Computed values

Compound & Case & Method & Remark & Average anion off-centring along the polar direction, relative to the fluorite sites [angstrom] \\
\hline
Hf$_{0.5}$Zr$_{0.5}$O$_{2}$:Ca (Pca2₁, 6.25% cation-site substitution, 3.12% of O sites vacant for charge balance) & (111) layer biaxially strained by 0%, one Hf$_{15}$Zr$_{15}$Ca$_{2}$O$_{62}$ quasirandom cell, no configurational averaging & r2SCAN+rVV10 & - & 0.263 \\
ZrO$_{2}$:Ga (Pca2₁, 6.25% cation-site substitution, 1.56% of O sites vacant for charge balance) & (111) layer biaxially strained by 0%, one Zr$_{30}$Ga$_{2}$O$_{63}$ quasirandom cell, no configurational averaging & r2SCAN+rVV10 & - & 0.239 \\
HfO$_{2}$:Sc (Pca2₁, 6.25% cation-site substitution, 1.56% of O sites vacant for charge balance) & (111) layer biaxially strained by -2%, one Hf$_{30}$Sc$_{2}$O$_{63}$ quasirandom cell, no configurational averaging & r2SCAN+rVV10 & - & 0.283 \\
Hf$_{0.5}$Zr$_{0.5}$O$_{2}$:Mg (Pca2₁, 6.25% cation-site substitution, 3.12% of O sites vacant for charge balance) & (111) layer biaxially strained by 0%, one Hf$_{15}$Zr$_{15}$Mg$_{2}$O$_{62}$ quasirandom cell, no configurational averaging & r2SCAN+rVV10 & - & 0.243 \\
Hf$_{0.25}$Zr$_{0.75}$O$_{2}$:Y (Pca2₁, 12.5% cation-site substitution, 3.12% of O sites vacant for charge balance) & no applied stress, one SQS realization with cell contents Zr$_{21}$Hf$_{7}$Y$_{4}$O$_{62}$ & r2SCAN+rVV10 & a more distorted form of the stress-free polar phase is lower & 0.233 \\